Calculated properties

MAX-phase V2GaC, +3% biaxial strain in (0001), no Poisson relaxation / HSE06 (remark: without LO-TO splitting) / maximum zone-center phonon frequency (no LO-TO splitting): 668 cm-1